DFT results

interstitial O in amorphous InGaZnO4 of low density (4.75 g/cm³) (at a site where it rests at charge 0 as a peroxide ion, with O bonded to Zn at 1.95 Å, In at 2.15 Å, and O bonded to Zn at 2.12 Å, In at 2.29 Å, In at 2.31 Å) was studied in DD-PBE0 (remark: a learned potential made the glass; not checked against measurements, and a related check on crystals missed; one site in one model), where its transition level below conduction band (0/-2) equals 1.66 eV and its transition level above valence band (0/-2) equals 2.57 eV.